Simulation summary

Cu(111) (clean surface), surface Cu atom (bonded to 9 Cu, and to C of the adsorbate; 0.1 Å above the adsorbate-free surface's top heavy atom; one of 3 alike) beside reacted ZnMe2 (split into CH3Zn (on Cu) and CH3 (on Cu)), coverage 1.14 per nm² by RPBE ΔSCF on r²SCAN+rVV10 geometries (remark: its lab check passed, but had no case like this; other products may be lower) -> core-level Cu 2p3/2 binding energy (from the Fermi level, calibrated to one measured line) 932.64 eV, core-level Cu 2p3/2 binding-energy shift (relative to the substrate's own line) -0.17 eV